Computed values

Calculations on the reaction O-H* + MoO2Br2 → O-MoOBr2(OH)* on a-Al2O3 with a surface OH coverage of 7.2 per nm² (supercell area of 1.11 nm²) with optB88-vdW//r2SCAN+rVV10 (remark: r2SCAN+rVV10 missed its lab check on barriers; includes a surface proton's move; one patch of a glass that a learned potential made; the slab has a lower form) yield a barrier height measured from the adsorbed state of 0.89 eV. Calculations on the perovskite polymorph of KTaO3 ((001) thin film, -2% in-plane biaxial strain, P4mm, pseudocubic setting with a ≤ b, single domain, clamped cell, 0 K) with r2SCAN+rVV10 with PBEsol's Born charges and ε∞ (remark: this method missed its lab check; the cell is polar, so this may be a frozen ferroelectric's response; r2SCAN+rVV10 missed a lab check of how strain shifts anatase's soft mode; the soft mode is very sensitive to the pseudopotentials) yield an electric-field-induced polarisation at 1 MV/cm along the softer of the two film-normal directions of 2.93 μC cm⁻² and an electrostatic energy density stored at 1 MV/cm in the dielectrically softer direction along the film normal of 1.55 J/cm³.